First-principles data

At the HSE06 level, the Si–Nb complex (Si_Hf–Nb_Hf) in monoclinic HfO2 [P21/c] (charge -2, spin 1/2, about C1 symmetry, nucleus: Hf with 7 O at 2.04 to 2.23 Å, 5.21 Å from the atom with the most spin) (remark: hardly checked against measurements for such a metal; may be spin-contaminated; the isotropic part lacks core polarization) shows a ¹⁷⁷Hf Fermi contact hyperfine interaction of -14.7 MHz and a ¹⁷⁷Hf dipolar HFC A_dip (A∥ = A_iso + 2A_dip) of -0.93 MHz.